orthorhombic AgTe₂Y (Amm2)
functional: HSE06
calculated bandgap: 0.0 eV